Crystal, Case, Functional, Remark, Mean harmonic wavenumber weighted by IR intensity [cm^-1], Harmonic frequency with H replaced by D [cm^-1]
a-SiO2 surface at a coverage of 4.1 OH/nm², "band of the Si-O stretch of OH bonded to Si (the 2nd highest in wavenumber of 3 such; 2 modes per cell) at the reacting site before the step O-H* + O-SiMe2(NMe2)* → (O)2SiMe2* + HNMe2 (earlier: SiMe2(NMe2)2 binds at O-H and loses NMe2 as HNMe2), 1.5 nm² cell", r2SCAN+rVV10, "such values missed their lab check in r2SCAN+rVV10; one small patch, and a learned potential made the glass", 994, 1000